Computed values

According to B2GP-PLYP-D3(BJ)//ωB97X-D3(BJ), the gas-phase ion-pair formation e⁻ + Hf(NMe2)(OH)3 → Hf(NMe2)(OH)2⁺ + OH⁻ + e⁻ (remark: not checked against measurements) has a thermochemical threshold energy at 0 K of 9.84 eV.